Computed values

Crystal; Symmetry; Method; Result
H1 Ti3; R3m; r2SCAN meta-GGA; "theoretical density 4.42 g/cm3; formation energy with respect to competing phases 45 meV/atom; cohesive energy of the solid 4.26 eV atom⁻¹; DOS at the Fermi level 0.69 per eV per atom"
GaV3O9; C2/c; r2SCAN meta-GGA; "theoretical density 3.12 g/cm3; formation energy with respect to competing phases 5 meV/atom; cohesive energy of the solid 5.67 eV atom⁻¹"